DFT results

formula & space group & case & method & result \\
\hline
Zr$_5$Al$_2$C$_3$ & R-3m & - & PET-OMAD-S (machine-learned potential) & E$_f$ -0.77 eV per atom \\
orthorhombic magnesium silicon nitride & Pna2$_1$ & (010) surface plane, 13.0 Å film & GGA-PBE & CBM depth below vacuum 2.51 eV \\
Cu2SeS3 & Pm & - & GGA-PBE & density of states N(E) averaged over approximately E$_F$ ± 0.4 eV 0.453 states/eV per atom; mixing enthalpy with respect to Pnnm CuS$_2$ and Pnnm CuSe$_2$ 13.91 meV/atom \\
Pt$_4$Si$_3$Ge & Pm & - & GGA-PBEsol & density of states N(E) averaged over approximately E$_F$ ± 0.4 eV 0.249 states/eV per atom; mixing enthalpy with respect to Pnma PtSi and Pnma PtGe 4.242 meV/atom \\